DFT results

formula & symmetry & system & theory & remark & result \\
\hline
Mo$_2$O$_2$ICl$_7$ & P1, triclinic & under 1 GPa pressure & r²SCAN+rVV10 & doubtful & direction-averaged hole mass m$_h$ (harmonic mean) 3.345 mₑ \\
PtSnSe$_3$ & C2/m, monoclinic & [100]–[010] shear strain: +5.4% & GLLB-SC & - & direction-averaged hole mass m$_h$ (harmonic mean) 0.903 mₑ \\
Cs$_4$CdSc$_2$Cl$_{12}$ & R$\bar{3}$m, rhombohedral & [11$\bar{2}$0]–[1$\bar{1}$00] shear strain: +2.25% & DFT (r2SCAN) & doubtful & direction-averaged hole mass m$_h$ (harmonic mean) 1.836 mₑ \\
Rb$_2$SrCdP$_2$ & P$\bar{4}$m2, tetragonal & - & hybrid DFT (HSE06) & doubtful & direction-averaged hole mass m$_h$ (harmonic mean) 1.741 mₑ \\
In$_4$Al$_3$As$_4$P$_3$ & R3m, rhombohedral & under 3 GPa pressure & DFT (r2SCAN) & - & direction-averaged hole mass m$_h$ (harmonic mean) 0.237 mₑ \\
hafnium trisulfide & P2$_1$/m, monoclinic & uniaxially strained by -1.5% along [100] & r²SCAN+D3(BJ) & - & direction-averaged hole mass m$_h$ (harmonic mean) 0.695 mₑ; strain energy E$_s$ 1.824 meV per atom; uniaxial stress (+ tensile, − compressive) -1.881 GPa \\
YAP (yttrium orthoaluminate) & - & - & DFT-PBEsol & - & direction-averaged hole mass m$_h$ (harmonic mean) 1.013 mₑ \\
Ba$_4$SnBr$_{10}$ & I4/m, tetragonal & - & AM05 & - & direction-averaged hole mass m$_h$ (harmonic mean) 1.732 mₑ \\